Simulation summary

## SiOCH, modeled as methylated amorphous SiO2 with 2.8 Si-CH3 and 1.4 OH per nm², reaction C4H12NSi* + H2 → C4H13NSi + H* at a full inhibitor layer of bis(dimethylamino)dimethylsilane (bound by SiMe2(NMe2)2 + H* → SiC4H12N* + C2H7N; 0.7 per nm²), lateral cell area 1.45 nm², under 10 Pa of gas
transition-state theory on ωB97M-V//r2SCAN+rVV10 results
remark: r2SCAN+rVV10 missed its lab check on layers' densities and losses; one patch of a glass that a learned potential made; the slab may have a lower form
lg(r_net / s⁻¹) per site, competing pathways excluded, T = 150 °C: -29.9
lg(r_net / s⁻¹) per site, competing pathways excluded, T = 250 °C: -23.8
lg(r_net / s⁻¹) per site, competing pathways excluded, T = 350 °C: -19.6
lg(r_net / s⁻¹) per site, competing pathways excluded, T = 450 °C: -16.6